GGA-PBEsol gives Fr2Rb4I5Br (C2/m) a static εr of 5.7.
r²SCAN gives CuPN2 (I-42d) (-3.6% uniaxial strain along [001]) a static εr of 10.3.